Simulation summary

According to HSE, Si interstitial near the SiO2/Si3N4 interface (2.3 Å from interface 1 on the a-Si3N4 side, q = +2: 2 N neighbours, q = -2: 1 N + 3 Si neighbours) (remark: one site in one model; includes a wider rearrangement of the stack; the defect moves or rebonds away from this site; not converged with the cell's size; this method missed its lab check; includes rebonding) has a charge transition level above the a-Si3N4 VBM for -1 → -2, at the fixed geometry of the initial charge state of 4.54 eV, an E_relax after vertical transition (-1 → -2) of 1.50 eV, a charge transition level above the a-Si3N4 VBM for -2 → -1, at the fixed geometry of the initial charge state of 0.65 eV, an E_relax after vertical transition (-2 → -1) of 2.39 eV and a ΔQ (-1/-2) of 12.9 amu^½ Å.